Simulation summary

* F incorporated at one Si lattice site lying 2.1 Å under the mixed Ru/Si termination of CsCl-type RuSi(110): rev-vdW-DF2 (remark: this method missed its lab check on pure metals) formation energy of substitutional F on the Si site relative to HF(g) − 1/2 H2(g) and Si(s) 4.11 eV, energy of segregation from the corresponding site 4.2 Å deep to this site (negative if favorable) 0.41 eV
* Al/Ni-terminated NiAl(110) with one Al atom 2.1 Å below the surface replaced by As: RPBE on rescaled rev-vdW-DF2 geometries (remark: the same calculation in rev-vdW-DF2 missed its lab check on pure metals) reaction energy of As-for-Al substitution by AsH3 gas, with 3/2 H2(g) and solid Al as by-products 1.10 eV, energy of segregation from the corresponding site 4.2 Å deep to this site (negative if favorable) -0.24 eV
* TiSi(210) slab with one O atom substituted at the Ti site 0.8 Å below its Si/Ti-terminated surface, axes b < c < a, O relaxes off the site: BEEF-vdW on rescaled rev-vdW-DF2 geometries (remark: the same calculation in rev-vdW-DF2 missed its lab check on pure metals; metastable, as the impurity lies over 1 eV lower away from the site) ΔE for host + H2O(g) → host with O replacing one Ti + H2(g) + Ti(s) 2.32 eV, energy of segregation from the corresponding site 5.1 Å deep to this site (negative if favorable) -1.18 eV
* one Hf atom filling a monovacancy 2.2 Å beneath the W(110) surface: rev-vdW-DF2 (remark: this method missed its lab check on pure metals) E_sub (Hf replacing W, solid Hf and W as references) -0.29 eV, energy of segregation from the corresponding site 4.4 Å deep to this site (negative if favorable) 0.04 eV
* Sn in place of one Ti atom 1.3 Å below the Al-terminated γ-TiAl(110) surface, indices of the four-atom cell: RPBE on rescaled rev-vdW-DF2 geometries (remark: the same calculation in rev-vdW-DF2 missed its lab check on pure metals) impurity formation energy E_form for Sn in place of Ti, relative to the elemental solids α-Sn and Ti 0.12 eV, energy of segregation from the corresponding site 4.2 Å deep to this site (negative if favorable) -0.81 eV
* Ni/Si-terminated NiSi(111) with one Ni atom 4.0 Å below the surface replaced by Ir, axes chosen so that b < a < c: BEEF-vdW on rescaled rev-vdW-DF2 geometries (remark: the same calculation in rev-vdW-DF2 missed its lab check on pure metals) Ir_Ni defect formation energy (μ_Ir from solid Ir, μ_Ni from ferromagnetic bulk Ni) -0.35 eV
* Mg in place of one Rh atom in the top plane of the Rh(100) surface: rev-vdW-DF2 (remark: this method missed its lab check on pure metals) E_sub (Mg replacing Rh, solid Mg and Rh as references) -1.61 eV, energy of segregation from the corresponding site 3.7 Å deep to this site (negative if favorable) -0.98 eV
* Ge in place of one Si atom 4.2 Å below the Si-terminated MnP-type RhSi(011) surface, axes b < a < c: RPBE on rescaled rev-vdW-DF2 geometries (remark: the same calculation in rev-vdW-DF2 missed its lab check on pure metals) E_sub (Ge replacing Si, solid Ge and Si as references) 0.68 eV